Calculated properties

the Ag-In-Ga-Sn compound Ag2InGa2Sn3 (#21) was studied in DFT-PBEsol, where its computed band gap equals 0.00 eV.